DFT results

With PBEsol, we obtain for MgNaAgSnS₄ (space group I4̄, no. 82) (uniaxial [001] strain of +2.4%, laterally clamped) a static relative permittivity of 8.

Calculations on CaIn2PbBr6 (space group R3) (+3% uniaxial strain along [0001]) with r2SCAN yield a static relative permittivity of 17.